MgZn5Ge3O12 (space group P1) was studied in HSE06 (remark: doubtful: it includes the strain energy of another functional's geometry), where its energy of mixing from Zn2GeO4 and Mg2GeO4 in the R-3 structure equals -1.131 meV/atom.
Mg5Zn7Ge6O24 (space group P1) was studied in r²SCAN+D3(BJ)-ATM (remark: doubtful: it includes the strain energy of another functional's geometry), where its energy of mixing from Zn2GeO4 and Mg2GeO4 in the R-3 structure equals -1.962 meV/atom.